DFT results

At the PBEsol level, Ca2PI in R-3m (-1.6% biaxial strain in the (11-20) plane) shows an ε_⊥ (normal to the (11-20) plane) of 0.912 %.
At the PBEsol level, δ-SnAu (+2% biaxial strain in the (11-20) plane) shows an ε_⊥ (normal to the (11-20) plane) of -2.856 %.
At the PBEsol level, rhombohedral germanium monotelluride (+1% biaxial strain in the (11-20) plane) shows an ε_⊥ (normal to the (11-20) plane) of -0.450 %.
At the PBEsol level, AlB2-type magnesium diboride in P6/mmm (-0.8% biaxial strain in the (11-20) plane) shows an ε_⊥ (normal to the (11-20) plane) of 0.175 %.
At the PBEsol level, wurtzite zinc(II) sulfide in P6_3mc (-1% biaxial strain in the (11-20) plane) shows an ε_⊥ (normal to the (11-20) plane) of 0.891 %.
At the PBEsol level, O1-lithium titanium disulfide (+1.6% biaxial strain in the (11-20) plane) shows an ε_⊥ (normal to the (11-20) plane) of -0.652 %.
According to PBEsol, Al2PAs in P3m1 (+1.2% biaxial strain in the (11-20) plane) has an ε_⊥ (normal to the (11-20) plane) of -0.774 %.
According to PBEsol, wurtzite boron monophosphide (+2.4% biaxial strain in the (11-20) plane) has an ε_⊥ (normal to the (11-20) plane) of -0.452 %.
At the PBEsol level, Na3As-type trilithium phosphide (+0.5% biaxial strain in the (11-20) plane) shows an ε_⊥ (normal to the (11-20) plane) of -0.131 %.